Calculated properties

## (210)-oriented KBaVS4 surface (Pnma)
r2SCAN+rVV10 results
surface energy: 0.40 J/m²

## (013)-oriented Ru2Si surface (Pnma)
r2SCAN meta-GGA results
surface energy: 2.30 J/m²

## MgFe2O4 (Imma), (110) surface
r2SCAN+U+rVV10 results
surface energy: 1.66 J/m²

## (010)-oriented GdMg2Au surface (Cmcm)
r2SCAN meta-GGA results
surface energy: 1.01 J/m²

## (100)-oriented GdTiO3 surface (Pnma)
r2SCAN meta-GGA results
surface energy: 1.33 J/m²

## (010)-oriented Co5Ni7 surface (Cmmm)
r2SCAN meta-GGA results
surface energy: 2.61 J/m²

## Li2ZnSnS4 (Pc), (032) surface
r2SCAN+rVV10 results
surface energy: 0.56 J/m²

## Ag2MgGeS4 (I-4), (110) surface
r2SCAN+rVV10 results
surface energy: 0.76 J/m²

## (10-2)-oriented calcium gallate surface (P21/c)
r2SCAN meta-GGA results
surface energy: 1.24 J/m²

## (21-31)-oriented La2Pd6P3 surface (P-62m)
DFT (PBEsol) results
surface energy: 1.37 J/m²

## (115)-oriented La3CoSn7 surface (Amm2), no spin
r2SCAN+rVV10 results
surface energy: 0.98 J/m²

## (021)-oriented AgSn7Ge16O48 surface (C2)
r2SCAN meta-GGA results
surface energy: 0.90 J/m²

## LaAgAl2 (Cmcm), (100) surface
r2SCAN meta-GGA results
surface energy: 1.18 J/m²

## (210)-oriented Ni2GaO4 surface (Fd-3m)
r2SCAN meta-GGA results
surface energy: 1.62 J/m²

## (10-10)-oriented ThFe4Co surface (P-6m2)
r2SCAN meta-GGA results
surface energy: 1.90 J/m²

## (110)-oriented RhTi15S32 surface (R3m)
r2SCAN meta-GGA results
surface energy: 0.44 J/m²

## (111)-oriented Ti3Pt surface (Pm-3n)
r2SCAN meta-GGA results
surface energy: 2.19 J/m²

## (110)-oriented Gd3Ni6Ga2 surface (Im-3m)
r2SCAN meta-GGA results
surface energy: 1.37 J/m²

## (11-23)-oriented Nd2Fe4Co13 surface (R3m)
r2SCAN meta-GGA results
surface energy: 1.99 J/m²

## (110)-oriented LaPd6Cu6 surface (Immm)
r2SCAN meta-GGA results
surface energy: 1.50 J/m²

## (230)-oriented Ag2CdSiSe2S2 surface (Pc)
r2SCAN meta-GGA results
remark: perhaps lowered by a distortion
surface energy: 0.26 J/m²

## (100)-oriented MgCdGe2P4 surface (I-4)
r2SCAN+rVV10 results
surface energy: 1.01 J/m²

## Ag2In2SiSe6 (Cc), (110) surface
r2SCAN+rVV10 results
remark: may be polar
surface energy: 0.47 J/m²

## (120)-oriented Cd4SeS3 surface (Pmn21)
r2SCAN+rVV10 results
surface energy: 0.51 J/m²

## (100)-oriented alpha-germanium surface
r2SCAN meta-GGA results
surface energy: 1.10 J/m²
measured: Ge (Fd-3m): surface energy 1.06 J/m² ({111} implied)

## (170)-oriented Sc5Rh2Ga4 surface (Pbam)
r2SCAN meta-GGA results
surface energy: 1.60 J/m²

## (102)-oriented chalcopyrite zinc tin arsenide surface (I-42d)
r2SCAN+rVV10 results
surface energy: 0.83 J/m²

## YPt4In4 (P63/mmc), (11-20) surface
r2SCAN meta-GGA results
surface energy: 1.14 J/m²

## (111)-oriented HgSc16Ge7Se32 surface (P-43m)
r2SCAN meta-GGA results
surface energy: 0.49 J/m²

## (0001)-oriented CaCu2Al surface (P63/mmc)
r2SCAN meta-GGA results
surface energy: 0.93 J/m²

## (011)-oriented Gd3Ni2Ga9 surface (Immm)
r2SCAN meta-GGA results
surface energy: 1.15 J/m²

## (141)-oriented Ca2In2O5 surface (Pnma)
r2SCAN meta-GGA results
surface energy: 1.26 J/m²